Simulation summary

Li3Sc(BO3)2 [P21/c]; r²SCAN+rVV10; mass per unit volume 2.68 g/cm³; energy relative to competing phases 8 meV per atom; E_coh per atom 6.06 eV atom⁻¹
BiIr2SbS2 [P21]; r²SCAN+rVV10; mass per unit volume 11.35 g/cm³; energy relative to competing phases 5 meV per atom; E_coh per atom 4.92 eV atom⁻¹
FrRaCrF5 [I4/mmm]; r²SCAN+U+rVV10; mass per unit volume 6.46 g/cm³; energy relative to competing phases 81 meV per atom
VTcCl6 [P-31m]; r²SCAN+U; mass per unit volume 2.88 g/cm³; energy relative to competing phases -40 meV per atom
PdBF7 [P21]; DFT-r2SCAN; mass per unit volume 3.19 g/cm³; energy relative to competing phases 54 meV per atom; E_coh per atom 3.86 eV atom⁻¹; electronic density of states at the Fermi level N(EF) 0.18 per eV per atom
SrPd [Cmcm]; DFT-r2SCAN; mass per unit volume 5.94 g/cm³; energy relative to competing phases -18 meV per atom; E_coh per atom 3.55 eV atom⁻¹; electronic density of states at the Fermi level N(EF) 0.24 per eV per atom
Bi2O3 [Pnma]; r²SCAN+D4; mass per unit volume 9.58 g/cm³; energy relative to competing phases 48 meV per atom; vs experimental value: Bi2O3 (α (bismite), P21/c): density = 9.371 g/cm³ (298 K, X-ray density)
PbF3 [R-3]; DFT-PBE; mass per unit volume 4.87 g/cm³; energy relative to competing phases -56 meV per atom; E_coh per atom 3.72 eV atom⁻¹
Pr3MnBi5 [P63/mcm]; DFT-r2SCAN; mass per unit volume 9.46 g/cm³; energy relative to competing phases 92 meV per atom; electronic density of states at the Fermi level N(EF) 0.38 per eV per atom
LiMnVO4 [Imma]; r²SCAN+rVV10; mass per unit volume 4.10 g/cm³; energy relative to competing phases -8 meV per atom; E_coh per atom 5.53 eV atom⁻¹
BaCr2Te2 [I4/mmm]; r²SCAN+rVV10; mass per unit volume 6.00 g/cm³; energy relative to competing phases 183 meV per atom; E_coh per atom 3.77 eV atom⁻¹
half-Heusler LuNiSb [F-43m]; r²SCAN+rVV10; mass per unit volume 9.91 g/cm³; energy relative to competing phases -156 meV per atom; E_coh per atom 5.07 eV atom⁻¹
Cs2HgCl4 [C2221]; r²SCAN+rVV10; mass per unit volume 4.09 g/cm³; E_coh per atom 2.79 eV atom⁻¹
YPtIn2 [Cmcm]; DFT-r2SCAN; mass per unit volume 9.70 g/cm³; energy relative to competing phases -5 meV per atom; E_coh per atom 4.54 eV atom⁻¹; electronic density of states at the Fermi level N(EF) 0.36 per eV per atom
Y2Be2O5 [Cc]; DFT-r2SCAN; mass per unit volume 4.99 g/cm³; energy relative to competing phases 72 meV per atom; E_coh per atom 6.74 eV atom⁻¹
B2C3N2 [P-6]; DFT-PBE; mass per unit volume 1.62 g/cm³; E_coh per atom 7.18 eV atom⁻¹
MnSiF6 [R-3]; r²SCAN+U; mass per unit volume 3.42 g/cm³; energy relative to competing phases -54 meV per atom
Mn3RhO6 [P1]; r²SCAN+U; mass per unit volume 5.79 g/cm³; electronic density of states at the Fermi level N(EF) 0.093 per eV per atom
NaMnCl3 [R-3]; r²SCAN+U; mass per unit volume 2.62 g/cm³; energy relative to competing phases 3 meV per atom; vs experimental value: density = 2.62 g/cm³ (ilmenite type, 293 K, immersion in toluene)
NiBeB2 [Amm2]; DFT-PBE; mass per unit volume 4.77 g/cm³; energy relative to competing phases 207 meV per atom; E_coh per atom 5.27 eV atom⁻¹; electronic density of states at the Fermi level N(EF) 0.20 per eV per atom
ilmenite-type NiMnO3 [R-3]; r²SCAN+rVV10; mass per unit volume 5.83 g/cm³; energy relative to competing phases -59 meV per atom; E_coh per atom 5.19 eV atom⁻¹
LiMn2CuAs2 [P-4m2]; DFT-r2SCAN; mass per unit volume 5.37 g/cm³; E_coh per atom 3.40 eV atom⁻¹
NaYZn2Se4 [R-3m]; r²SCAN+rVV10; mass per unit volume 4.81 g/cm³; E_coh per atom 3.80 eV atom⁻¹
Li3LaAs2 [P-3m1]; DFT-r2SCAN; mass per unit volume 4.45 g/cm³; energy relative to competing phases -19 meV per atom; E_coh per atom 3.58 eV atom⁻¹